Computed values

compound; theory; remark; result
orthorhombic SrCaSi(100) deposited on cubic BP(110); r²SCAN+rVV10; -; "interfacial work of separation 0.99 J m⁻²; shortest film–substrate distance 2.89 Å; interfacial dipole shift -2.63 eV"
tetragonal NbO₂(100) deposited on cubic BN(110); r²SCAN+rVV10; -; "interfacial work of separation 1.11 J m⁻²; shortest film–substrate distance 1.44 Å; interfacial dipole shift -1.98 eV"
hexagonal Ti₂AlC(0001) deposited on orthorhombic Si₂N₂O(110); r²SCAN+rVV10; this method failed a lab check: work of separation; interfacial work of separation 3.10 J m⁻²
cubic K₂SnCl₆(111) deposited on hexagonal InGaO₃(0001); r²SCAN+rVV10; -; "interfacial work of separation 0.28 J m⁻²; shortest film–substrate distance 2.90 Å; interfacial dipole shift -0.57 eV"